DFT results

Crystal & Symmetry & System & Functional & Remark & Mode-averaged phonon-defect scattering rate at 2 THz with only the interatomic force constants (IFCs) perturbed [ns⁻¹] & Mode-averaged phonon-defect scattering rate at 3 THz with only the interatomic force constants (IFCs) perturbed [ns⁻¹] & Mode-averaged phonon-defect scattering rate at 4 THz with only the interatomic force constants (IFCs) perturbed [ns⁻¹] & Mode-averaged phonon-defect scattering rate at 6 THz with only the interatomic force constants (IFCs) perturbed [ns⁻¹] & Mode-averaged phonon-defect scattering rate at 8 THz with only the interatomic force constants (IFCs) perturbed [ns⁻¹] & Mode-averaged phonon-defect scattering rate at 12 THz with only the interatomic force constants (IFCs) perturbed [ns⁻¹] \\
\hline
alpha-Al$_2$O$_3$ & R$\bar{3}$c, #167 & Na$_\text{Al}$ center, charge state -2, free-carrier scattering neglected, defect concentration 1 × 10²⁰ cm⁻³ & HSE06 (partly with r2SCAN force constants) + T-matrix and Boltzmann transport & the same calculation in r2SCAN missed its lab check on dopants that give free carriers; the defect's scattering is probably a little low & 0.40 & 2.1 & 7.6 & 85 & 110 & 160 \\